Computed values

chlorine interstitial (Cl_i) in low-density amorphous InGaZnO4, density 5.24 g/cc, EF = E_CBM, with respect to ½Cl2, site geometry at charge -1: chloride ion, d(Cl–Zn) = 2.37 and 2.53 Å | HISS (remark: a learned potential made the glass; not checked against measurements; one site in one model) | formation energy (charge -1): -2.50 eV
Si(111), with one H on each top Si atom, etch step (*Si)3Si• + BCl3(g) → (*Si)3SiCl + BCl2(g) (the dangling bond taking Cl from BCl3), 1.15 nm² cell | rev-vdW-DF2//r²SCAN+rVV10 (remark: r2SCAN+rVV10 missed its lab check on barriers; a state is metallic, and so sensitive to the k-mesh; semilocal DFT tends to lower or remove radicals' barriers) | activation barrier (from the adsorbed state): 1.28 eV | overall barrier (largest rise from any state to a later one, desorption included): 1.50 eV
OH-terminated amorphous HfO2 (6.7 OH nm⁻²), reaction O-[C4H12NSi]* + HfI4 → O-HfI3* + [C4H12NSi]I at a full inhibitor layer of bis(dimethylamino)dimethylsilane (bound by SiMe2(NMe2)2 + H* → SiC4H12N* + C2H7N; 1.7 per nm²), less one molecule per cell,, 1.19 nm² surface unit cell | rev-vdW-DF2//r²SCAN+rVV10 (remark: not checked against measurements; one patch of a glass that a learned potential made) | transition-state energy (relative to the separated reactants): 0.31 eV | activation barrier (from the adsorbed state): 1.37 eV | reaction energy (from the separated reactants to the adsorbed products): -0.58 eV | reaction energy (from the separated reactants to the separated products): 0.19 eV
gas-phase dissociative electron attachment e⁻ + AlMeEt → AlEt + CH3⁻ | CCSD(T)//ωB97X-D3(BJ) (remark: not checked against measurements) | thermochemical threshold energy at 0 K: 1.81 eV